Calculated properties

compound & symmetry & system & theory & remark & result & lab value \\
\hline
FePtSb5As & C2/m & (010) surface, no spin & DFT-r2SCAN & - & vacuum work function 4.65 eV & - \\
hexagonal Nb3C2Se & P63/mmc, hexagonal & - & DFT-PBEsol & - & net spin moment 0.00 μ_B/atom & - \\
orthorhombic FeGa2N3 & Cmc21, orthorhombic & - & DFT-r2SCAN & - & net spin moment 0.00 μ_B/atom & - \\
rhombohedral Ca2Pt3In(20-25) slab & R-3m, rhombohedral & - & DFT-PBEsol & - & vacuum work function 3.43 eV & - \\
HgTe & Pnma & - & r2SCAN+rVV10 & - & theoretical band gap 0.44 eV & HgTe (phase not stated): band gap = 0.0 eV (zero-gap material) \\
cubic NaSiC2 & F-43m, cubic & - & DFT-r2SCAN & - & atomic volume 15.1 Å³ per atom & - \\
LaCeAl2O6 & R32 & - & DFT-r2SCAN & - & ΔH_f -3.59 eV atom⁻¹ & - \\
monoclinic Ag3HgPO4 & P2, monoclinic & - & HSEsol & - & net spin moment 0.00 μ_B/atom & - \\
tetragonal Co7Ni8Ga(101) slab & I4/mmm, tetragonal & - & DFT-r2SCAN & - & surface energy γ 2.38 J m-2 & - \\
cubic Sc2CoNi & Fm-3m, cubic & - & r2SCAN+rVV10 & - & largest atomic magnetic moment 1.36 μ_B; volume magnetization μ_0M 0.20 T; magnitude of the spin polarization at the Fermi level 73 %; energy by which FM order is favored over the best competing order 23 meV per magnetic atom & - \\
AgBiTi2O6 & Pmc21 & (210) surface & r2SCAN+rVV10 & - & IP 6.60 eV & - \\
trigonal ordered AgBe3Ga0.5Al0.5O5 & P-3m1, trigonal & - & DFT-r2SCAN & - & atomic volume 8.6 Å³ per atom & - \\
trigonal In3Se4 & P-3m1, trigonal & - & r2SCAN+rVV10 & - & density ρ 5.42 g/cc; E_hull (compound itself excluded from the hull) 81 meV atom⁻¹; cohesive energy 3.27 eV atom⁻¹; density of states at the Fermi energy 0.46 per eV per atom & - \\
NaBiSe2 & R-3m & - & r2SCAN+rVV10 & - & net spin moment 0.00 μ_B/atom & - \\
monoclinic AlReO4 & C2/m, monoclinic & - & DFT-r2SCAN & - & ΔH_f -2.38 eV atom⁻¹ & - \\
cubic TiPdSb & F-43m, cubic & - & DFT-r2SCAN & - & v_F 1.26 10⁵ m/s & - \\
triclinic In2GaAlSiTe4 & P1, triclinic & - & r2SCAN+rVV10 & - & G-modulus 21 GPa; Young's modulus E 52 GPa & - \\
tetragonal Nb5SiSb2(110) slab & I4/mcm, tetragonal & - & r2SCAN+rVV10 & - & vacuum work function 4.36 eV & - \\
rhombohedral La4BiPdSe3 & R3m, rhombohedral & - & r2SCAN+rVV10 & - & atomic volume 28.9 Å³ per atom & - \\
rhombohedral Co2Sn3Te3(02-21) slab & R-3, rhombohedral & non-spin-polarized & DFT-r2SCAN & may be polar & surface energy γ 0.69 J m-2 & - \\
orthorhombic cobalt dioxide (CoO2) & Pbcn, orthorhombic & - & DFT-r2SCAN & - & largest atomic magnetic moment 0.45 μ_B; volume magnetization μ_0M 0.46 T; magnitude of the spin polarization at the Fermi level 100 %; energy by which FM order is favored over the best competing order 45 meV per magnetic atom & - \\
rhombohedral Ti4Ge2N7 & R-3m, rhombohedral & - & r2SCAN+rVV10 & - & polarised reflectance contrast ΔR at 633 nm 17 points; ⟨ε_2^inter⟩ (λ = 800–2500 nm) 20.7; mean absorption cross section per unit volume of a small sphere in water at wavelengths from 700 to 1350 nm 20.7 μm² per μm³; mean absorption cross section per unit volume of a small sphere in water at wavelengths from 400 to 700 nm 16.6 μm² per μm³ & - \\
orthorhombic Ba2Sn & Pnma, orthorhombic & - & r2SCAN+rVV10 & - & net spin moment 0.00 μ_B/atom & - \\
tetragonal Ga2Al4Sb3As3 & I-42d, tetragonal & - & MPB, on r2SCAN+rVV10 with the gap of HSE06 & - & shortest wavelength with anomalous dispersion in a waveguide 830 nm & - \\